When an O atom (bonded to 2 Ga and 1 Zn; 3.97 Å from the defect) at an O vacancy holding one H (charge +1; as H on metal; the missing O was bonded to 1 Ga and 3 Zn; nearest metals Zn at 1.8 Å, Zn at 2.0 Å, Zn at 2.3 Å, Ga at 2.9 Å and Zn at 3.4 Å) in a-InGaZnO (In:Ga:Zn = 2:1:3) is calculated with DFT (r2SCAN) (remark: not checked against measurements; a learned potential made the glass; without the cell's charged background, about 0.2 eV higher per unit of positive charge; with the core hole its sign may differ), the initial-state oxygen 1s core-electron binding energy minus its mean value in the film without defects is 0.31 eV and the defect-induced initial-state shift in the O 1s binding energy of the same atom is -0.02 eV.
We ran DFT (r2SCAN) on an O atom (bonded to 1 In, 1 Ga and 1 Zn; 3.43 Å from the defect) at an O vacancy (charge 0; the missing O was bonded to 1 In and 2 Ga; nearest metals In at 1.3 Å, Ga at 1.8 Å, Ga at 2.4 Å, In at 3.3 Å and Zn at 3.5 Å) in amorphous In-Ga-Zn oxide (In:Ga:Zn = 2:3:1) (remark: not checked against measurements; a learned potential made the glass; with the core hole its sign may differ) and found that its initial-state oxygen 1s core-electron binding energy minus its mean value in the film without defects is -0.05 eV and its defect-induced initial-state shift in the O 1s binding energy of the same atom is 0.05 eV.
We ran DFT (r2SCAN) on an O atom (bonded to 3 In and 1 Ga; 3.07 Å from the defect) at an O vacancy holding two H (charge 0; as one H on metal and a hydroxyl; the missing O was bonded to 3 In; nearest metals In at 2.0 Å, In at 2.2 Å, In at 2.3 Å, Zn at 3.0 Å and In at 3.2 Å) in amorphous InGaZnO4 (a-InGaZnO4) (remark: not checked against measurements; a learned potential made the glass; includes a lasting rearrangement of the glass; with the core hole its sign may differ) and found that its initial-state oxygen 1s core-electron binding energy minus its mean value in the film without defects is 0.56 eV and its defect-induced initial-state shift in the O 1s binding energy of the same atom is -0.13 eV.
We ran DFT (r2SCAN) on an O atom (bonded to 1 Ga and 2 Zn; 3.77 Å from the defect) at an O vacancy holding one H (charge -1; as H on metal; the missing O was bonded to 1 Ga and 3 Zn; nearest metals Ga at 1.8 Å, Zn at 2.1 Å, Zn at 2.2 Å, Zn at 2.8 Å and Zn at 3.2 Å) in amorphous Ga-Zn oxide (Ga:Zn = 1:2) (remark: not checked against measurements; a learned potential made the glass; metals trap two of the electrons, and in HSE06 such forms are almost never as stable as charge +1; without the cell's charged background, about 0.2 eV higher per unit of positive charge; with the core hole its sign may differ) and found that its initial-state oxygen 1s core-electron binding energy minus its mean value in the film without defects is -0.18 eV and its defect-induced initial-state shift in the O 1s binding energy of the same atom is -0.10 eV.
We ran DFT (r2SCAN) on an O atom (bonded to 2 Ga and 1 Zn; 3.08 Å from the defect) at interstitial H (charge -1; as a hydroxyl; nearest metals Zn at 2.3 Å, Ga at 2.4 Å, Zn at 2.9 Å, Ga at 2.9 Å and Ga at 3.1 Å) in amorphous Ga-Zn oxide (Ga:Zn = 2:1) (remark: not checked against measurements; a learned potential made the glass; metals trap two of the electrons; includes a lasting rearrangement of the glass; without the cell's charged background, about 0.2 eV higher per unit of positive charge; with the core hole its sign may differ) and found that its initial-state oxygen 1s core-electron binding energy minus its mean value in the film without defects is 0.36 eV and its defect-induced initial-state shift in the O 1s binding energy of the same atom is -0.13 eV.
When an O atom (bonded to 2 Ga and 1 Zn; 3.80 Å from the defect) at an O vacancy (charge 0; the missing O was bonded to 1 Ga and 2 Zn; nearest metals Ga at 1.4 Å, Zn at 1.5 Å, Zn at 1.8 Å, Ga at 3.3 Å and Ga at 3.4 Å) in amorphous GaZnO_x (Ga/Zn = 1/1) is calculated with DFT (r2SCAN) (remark: not checked against measurements; a learned potential made the glass; with the core hole its sign may differ), the initial-state oxygen 1s core-electron binding energy minus its mean value in the film without defects is 0.23 eV and the defect-induced initial-state shift in the O 1s binding energy of the same atom is -0.02 eV.
We ran DFT (r2SCAN) on an O atom (bonded to 1 In and 2 Ga; 3.80 Å from the defect) at an O vacancy holding one H (charge +1; as H on metal; the missing O was bonded to 1 In, 1 Ga and 1 Zn; nearest metals Ga at 1.9 Å, In at 2.1 Å, Zn at 2.2 Å, Ga at 3.5 Å and Zn at 3.6 Å) in a-InGaZnO (In:Ga:Zn = 1:4:1) (remark: not checked against measurements; a learned potential made the glass; without the cell's charged background, about 0.2 eV higher per unit of positive charge; with the core hole its sign may differ) and found that its initial-state oxygen 1s core-electron binding energy minus its mean value in the film without defects is 0.07 eV and its defect-induced initial-state shift in the O 1s binding energy of the same atom is 0.04 eV.
We ran DFT (r2SCAN) on an O atom (bonded to 3 Ga; 2.65 Å from the defect) at an O vacancy with one H 2.3 Å away (charge -1; as H on metal; the missing O was bonded to 3 Ga; the metals nearest to the vacant site are Ga at 1.0 Å, Ga at 1.7 Å, Ga at 3.0 Å, Ga at 3.5 Å and Ga at 3.6 Å) in amorphous Ga2O3 (a-Ga2O3) (remark: not checked against measurements; a learned potential made the glass; metals trap two of the electrons; includes a lasting rearrangement of the glass; without the cell's charged background, about 0.2 eV higher per unit of positive charge; with the core hole its sign may differ) and found that its initial-state oxygen 1s core-electron binding energy minus its mean value in the film without defects is 0.77 eV and its defect-induced initial-state shift in the O 1s binding energy of the same atom is -0.20 eV.